DFT results

## clean Ru(0001), C atom (in C4H4S; bonded to H, C and S, and to Ru of the surface) of reacted thiophene (rearranged), coverage 0.99 per nm²
r²SCAN ΔSCF on r²SCAN+rVV10 geometries results
remark: its lab check passed, but had no case like this; other products may be lower
C 1s binding energy (referenced to the Fermi level, calibrated to one measured line): 284.19 eV

## Si(100)-(2×1), with one OH and one H on each dimer, and every OH on the same side of the row, C atom (in a molecule with no bond to the surface; bonded to H and 2 O) of intact adsorbed HCOOH, coverage 0.85 per nm²
PBEsol ΔSCF on r²SCAN+rVV10 geometries results
remark: at best metastable, as a reacted form is lower; less sure, as electrons probably drifted into a level that the hole pulls down; a charge-transfer final state, so the main line may lie higher
C 1s binding energy (referenced to the vacuum level of the adsorbate-free surface, calibrated to one measured line): 292.62 eV

## half-monolayer (2×1) phase of O in triply coordinated sites on Mo(110), C atom (bonded to 2 N, and to Mo of the surface) of intact adsorbed 1,3-dimethylimidazol-2-ylidene, coverage 0.89 per nm²
PBEsol ΔSCF on r²SCAN+rVV10 geometries results
remark: its lab check passed, but had no case like this
C 1s binding energy (referenced to the Fermi level, calibrated to one measured line): 285.71 eV

## hydroxylated α-quartz SiO2(0001) (9.7 geminal OH/nm²), C atom (bonded to 2 H, C and Al; one of 3 alike) of intact adsorbed AlEt3, coverage 0.70 per nm²
HSE06 ΔSCF on r²SCAN+rVV10 geometries results
remark: its lab check passed, but had no case like this
C 1s binding energy (referenced to the vacuum level of the adsorbate-free surface, calibrated to one measured line): 288.41 eV

## hydroxylated monoclinic ZrO2(-111) surface (4.5 bridging OH/nm²), C atom (in C6H13S; bonded to 2 H and 2 C; one of 4 alike) of reacted HexSH (split into C6H13S (on Zr) and H (on O)), coverage 0.75 per nm²
PBEsol ΔSCF on r²SCAN+rVV10 geometries results
remark: its lab check passed, but had no case like this; other products may be lower
C 1s binding energy (referenced to the vacuum level of the adsorbate-free surface, calibrated to one measured line): 289.26 eV

## clean Co(0001), C atom (in C6H5S; bonded to H and 2 C, and to Co of the surface; C-C 1.43 to 1.44 Å, C-surface Co 2.04 Å; one of 2 alike) of reacted PhSH (split into C6H5S (on Co) and H (on Co)), coverage 1.19 per nm²
r²SCAN ΔSCF on r²SCAN+rVV10 geometries results
remark: its lab check passed, but had no case like this; other products may be lower
C 1s binding energy (referenced to the Fermi level, calibrated to one measured line): 284.29 eV

## gaseous (cyclopentadienyl)tris(dimethylamido)zirconium (ZrCp(NMe2)3), C atom (bonded to H, 2 C and Zr; one of 5 alike), isolated molecule
r²SCAN ΔSCF on r²SCAN+rVV10 geometries results
remark: its lab check passed, but lacked some of these elements
C 1s core ionization energy (vacuum-level reference, calibrated using one measured peak): 289.84 eV
C 1s BE shift from C with 4 bonded H neighbors in CH4 vapor: -1.00 eV
initial-state part of BE(C 1s) − BE(1s of C bonded to 4 H in CH4 gas): 0.69 eV
electronic relaxation part of the carbon 1s XPS shift, referenced to C attached to 4 H in CH4 vapour: -1.69 eV

## bare NiSi(010), in the setting Pnma, whose b is the shortest axis, C atom (in C4H10AlO; bonded to 3 H and Al) of reacted AlMe2(OiPr) (split into C4H10AlO (on Ni and Si) and CH3 (on Si)), coverage 0.44 per nm²
RPBE ΔSCF on r²SCAN+rVV10 geometries results
remark: its lab check passed, but had no case like this; the thin slab distorts; the surface is metastable, as it has a lower form; other products may be lower
C 1s binding energy (referenced to the Fermi level, calibrated to one measured line): 283.41 eV